According to r²SCAN-D4//ωB97X-D3(BJ), the gas-phase ligand exchange VCl4 + SiH3N(CH3)2 → V(N(CH3)2)Cl3 + SiH3Cl (remark: not checked against measurements) has a ΔH‡(298 K) relative to separated reactants on the doublet surface of 22.0 kJ mol⁻¹.

At the PW6B95-D3(BJ)//ωB97X-D3(BJ) level, the gas-phase formation of Sn(NH2)2Cl2 and HCl from Sn(NH2)Cl3 and NH3 by protonolysis (remark: the same calculation in ωB97M-V missed its lab check on activation energies; the saddle lies below the separated products) shows an enthalpic barrier at 298 K from infinitely separated reactants along the singlet reaction path of 44.1 kJ mol⁻¹.

According to ωB97M-V//ωB97X-D3(BJ), the gas-phase protolysis Pt(acac)2 + H2O2 → Pt(acac)(OOH) + Hacac (Hacac: acetylacetone (enol), acac: acetylacetonate) (remark: this method missed its lab check on activation energies; the saddle lies below the separated products; part of the path wasn't followed, so the barrier may be higher; a far lower saddle may exist) has an enthalpic barrier at 298 K from infinitely separated reactants along the singlet reaction path of 37.1 kJ mol⁻¹.

At the ωB97M-V//ωB97X-D3(BJ) level, the gas-phase protolysis Co(EtCp)2 + HI → Co(EtCp)I + EtCpH (EtCpH: 1-ethylcyclopentadiene) (remark: this method missed its lab check on activation energies) shows a ΔH‡(298 K) from separated reactants on the quartet surface of 63.4 kJ mol⁻¹.

According to CCSD(T)//ωB97X-D3(BJ), the bimolecular gas-phase insertion step SiHCl + SiH2Cl2 → SiH2ClSiHCl2 (remark: the same calculation in ωB97M-V missed its lab check on activation energies) has an enthalpic barrier at 298 K from infinitely separated reactants along the singlet reaction path of 5.7 kJ mol⁻¹.

At the CCSD(T)//ωB97X-D3(BJ) level, the gas-phase formation of Si(OH)4 and CH3OH from Si(OCH3)(OH)3 and H2O by protonolysis (remark: the same calculation in ωB97M-V missed its lab check on activation energies) shows an enthalpic barrier at 298 K from infinitely separated reactants along the singlet reaction path of 79.4 kJ mol⁻¹.

At the ωB97M-V//ωB97X-D3(BJ) level, the formation of PtH(SiCl3)Cl2(CO) from PtCl2(CO) and SiHCl3 by gas-phase oxidative addition (remark: this method missed its lab check on activation energies) shows an enthalpic barrier at 298 K from infinitely separated reactants along the singlet reaction path of -35.4 kJ mol⁻¹.

At the PBE0-D3(BJ)//ωB97X-D3(BJ) level, the gas-phase ligand redistribution reaction SiH(CH3)2(N(CH3)2) + Al(CH3)3 → Si(CH3)3(N(CH3)2) + AlH(CH3)2 (remark: not checked against measurements) shows an enthalpic barrier at 298 K from infinitely separated reactants along the singlet reaction path of 56.1 kJ mol⁻¹.

At the ωB97M-V//ωB97X-D3(BJ) level, the gas-phase silylation Sc(Me-amd)3 + SiH4 → Sc(Me-amd)2(SiH3) + HMe-amd (HMe-amd: N,N'-dimethylacetamidine, Me-amd: N,N'-dimethylacetamidinate) (remark: not checked against measurements; the saddle lies below the separated products) shows an enthalpic barrier at 298 K from infinitely separated reactants along the singlet reaction path of 101.7 kJ mol⁻¹.

At the r²SCAN-D4//ωB97X-D3(BJ) (ωB97X-V for some structures) level, the formation of RuH(C6H6)F from Ru(C6H6) and HF by gas-phase oxidative addition (remark: the same calculation in ωB97M-V missed its lab check on activation energies) shows a TS enthalpy relative to isolated reactants (triplet surface, T = 298 K) of -6.9 kJ mol⁻¹.

According to PW6B95-D3(BJ)//ωB97X-D3(BJ), the formation of IrH(CH2CHCH2)(CH3O)(CO)3 from Ir(CH2CHCH2)(CO)3 and CH3OH by gas-phase oxidative addition (remark: the same calculation in ωB97M-V missed its lab check on activation energies) has an enthalpic barrier at 298 K from infinitely separated reactants along the singlet reaction path of 195.8 kJ mol⁻¹.

At the ωB97M-V//ωB97X-D3(BJ) level, the gas-phase abstraction BCl3 + GeH3 → BCl2 + GeH3Cl (remark: this method missed its lab check on activation energies) shows a ΔH‡(298 K) relative to separated reactants on the doublet surface of 99.2 kJ mol⁻¹.

At the PBE0-D3(BJ)//ωB97X-D3(BJ) level, the gas-phase formation of In(CH3)(OH)2 and CH4 from In(CH3)2(OH) and H2O by protonolysis (remark: the same calculation in ωB97M-V missed its lab check on activation energies) shows an enthalpic barrier at 298 K from infinitely separated reactants along the singlet reaction path of 52.1 kJ mol⁻¹.

According to PBE0-D3(BJ)//ωB97X-D3(BJ), the gas-phase reaction Mo(N(CH3)2)4 + cyclo[NHSiH2NHSiH2] → Mo(cyclo[NSiH2NHSiH2])(N(CH3)2)3 + HN(CH3)2 (second reactant: a molecular model of a silazane ring of two Si; surface modeled: silicon nitride) (remark: not checked against measurements; a structure keeps a stray imaginary mode) has an enthalpic barrier at 298 K from infinitely separated reactants along the singlet reaction path of 39.6 kJ mol⁻¹.

At the PW6B95-D3(BJ)//ωB97X-D3(BJ) level, the gas-phase ligand exchange Al(CH3)2Cl + SnCl4 → Al(CH3)Cl2 + Sn(CH3)Cl3 (remark: not checked against measurements) shows an enthalpic barrier at 298 K from infinitely separated reactants along the singlet reaction path of -14.7 kJ mol⁻¹.

At the PBE0-D3(BJ)//ωB97X-D3(BJ) level, the gas-phase protolysis SiHF2CH3 + HF → SiHF3 + CH4 (remark: the same calculation in ωB97M-V missed its lab check on activation energies) shows an enthalpic barrier at 298 K from infinitely separated reactants along the singlet reaction path of 121.7 kJ mol⁻¹.